Calculated properties

PBEsol gives LaSc (space group No. 51) (remark: doubtful: the cell and its end members may not have kept one structure) an energy of mixing from Sc and La in the P63/mmc structure of 47.42 meV/atom. LDA gives LaSc$_7$ (space group No. 187) (remark: doubtful: it includes the strain energy of another functional's geometry) an energy of mixing from Sc and La in the P63/mmc structure of 34.56 meV/atom.